When a neutral S vacancy (site 2 of 3) in Zn2SSe (space group Cm) (36-atom cell, from the pure elements) is calculated with r2SCAN meta-GGA, the E$_{form}$ is 4.10 eV.